First-principles data

CaLiBi in I4/mmm, on the lattice of CaMgBi; DFT-r2SCAN; N(E) within ~0.2 eV of E_F 0.187 states/eV per atom
HfTe2 in P63mc; MS0; N(E) within ~0.2 eV of E_F 0.251 states/eV per atom
titanium molybdenum antimonide (Ti3Mo3Sb2) in R32; r2SCAN+SOC; N(E) within ~0.2 eV of E_F 0.532 states/eV per atom
Al2Se2Te in Immm; DFT-PBEsol (remark: doubtful); N(E) within ~0.2 eV of E_F 0.180 states/eV per atom
scandium gallium phosphide (Sc2GaP) in Cmcm; DFT (LDA); N(E) within ~0.2 eV of E_F 0.549 states/eV per atom
IrCu2 intermetallic in P-3m1; DFT-r2SCAN; N(E) within ~0.2 eV of E_F 0.680 states/eV per atom; avg. Fermi velocity v_F 4.310 10⁵ m/s; unscreened plasma energy averaged over polarisation directions 6.766 eV; intraband plasma energy for polarisation parallel to the basal plane 7.062 eV; Drude ħω_p (c-axis component) 6.132 eV; product of resistivity and electron mean free path, averaged over directions 7.865 10⁻¹⁶ Ω m²
Zr6C2B in P-31m; optB88-vdW; N(E) within ~0.2 eV of E_F 0.812 states/eV per atom
CaLaAuZn intermetallic in F-43m; DFT-HSE06; N(E) within ~0.2 eV of E_F 0.539 states/eV per atom; avg. Fermi velocity v_F 5.218 10⁵ m/s; polycrystalline shear modulus in the Voigt-Reuss-Hill approximation 23.74 GPa; E_VRH 61.82 GPa; single-crystal elastic constant C11 80.74 GPa; single-crystal elastic constant C12 37.71 GPa
MgScPdNi intermetallic in F-43m; r2SCAN+rVV10; N(E) within ~0.2 eV of E_F 0.621 states/eV per atom; avg. Fermi velocity v_F 5.627 10⁵ m/s
GaP (gallium monophosphide) in Fm-3m, in the unit cell of InP; DFT-PBEsol; N(E) within ~0.2 eV of E_F 0.670 states/eV per atom; avg. Fermi velocity v_F 7.469 10⁵ m/s
Hf2AsP in R3m; HSE12s; N(E) within ~0.2 eV of E_F 0.095 states/eV per atom
Mo2SSe2Te in P3m1; r2SCAN+rVV10+SOC; N(E) within ~0.2 eV of E_F 0.400 states/eV per atom
W3Co intermetallic in Pm-3n; DFT-r2SCAN; N(E) within ~0.2 eV of E_F 0.845 states/eV per atom; spin polarization P close to the Fermi level -25.23 %; highest spin magnetic moment among all atomic sites 1.653 Bohr magnetons
RhB (rhodium monoboride) in Immm; DFT-r2SCAN; N(E) within ~0.2 eV of E_F 0.405 states/eV per atom; avg. Fermi velocity v_F 3.924 10⁵ m/s; unscreened plasma energy averaged over polarisation directions 4.330 eV; product of resistivity and electron mean free path, averaged over directions 12.34 10⁻¹⁶ Ω m²
Nb2RuCo in P4/mmm; HISS; N(E) within ~0.2 eV of E_F 0.831 states/eV per atom; avg. Fermi velocity v_F 5.474 10⁵ m/s
Ti3Au intermetallic in P4/mmm; DFT-PBEsol; N(E) within ~0.2 eV of E_F 1.014 states/eV per atom; avg. Fermi velocity v_F 2.025 10⁵ m/s; polycrystalline shear modulus in the Voigt-Reuss-Hill approximation 48.60 GPa; E_VRH 130.4 GPa; single-crystal elastic constant C11 213.8 GPa; single-crystal elastic constant C12 67.59 GPa